- monoclinic Ta₂NbV₃AsP₅ (Cm, no. 8): LDA (remark: doubtful: it includes the strain energy of another functional's geometry) energy relative to the composition-weighted average of Ta₂Nb₄AsP₅ and Ta₂V₄AsP₅ in their Cm forms 3.321 meV per atom